Simulation summary

(010) monoclinic TiV3O8 surface (Cm), outermost layer TiV3O8, subsurface TiV3O8 by r2SCAN -> WF 5.00 eV
(110) cubic VOs surface (Pm-3m), outermost layer VOs, subsurface VOs by r2SCAN -> scalar surface stress ½ Tr f (positive if tensile) 5.2 N/m
VMo0.25P0.75O5 (P4/n), statistically disordered mixed crystal by r²SCAN+U+rVV10 -> mean abs. μ_spin in V spheres 0.18 Bohr magnetons
orthorhombic Ba2GeS4 (Pnma), Ge-site Sb (Sb_{Ge}) by HSE06 (remark: The perfect crystal gains by a distortion that a defect or a carrier set off in another calculation, so it is probably unstable at 0 K, and these numbers are for the undistorted form) -> transition level (+1/−1) above Ev 1.67 eV, transition level (+1/−1) below Ec 1.70 eV